Formula, Space group, Method, Remark, Formation energy [eV per atom]
HfNI, "P4/nmm, tetragonal", MS-B86bl, doubtful: it includes the strain energy of another functional's geometry, -1.26
Ga3PAs2, "Immm, orthorhombic", PBEsol, -, -0.05
Mo3Rh2Ni, "P-6m2, hexagonal", PET-OMat-S (machine-learned potential), -, -0.01
Nb4Si2BC, "P312, trigonal", OFR2, doubtful: it includes the strain energy of another functional's geometry, -0.62
InAl2NAsP, Pm, r2SCAN, -, -0.53
Ti4PtGa, "I422, tetragonal", PBEsol, -, -0.46
AlMo8, "I4/mmm, tetragonal", HSE06, -, -0.04
TiNbNi2Cu, "Ama2, orthorhombic", MACE-MPA-0 (machine-learned potential), -, -0.19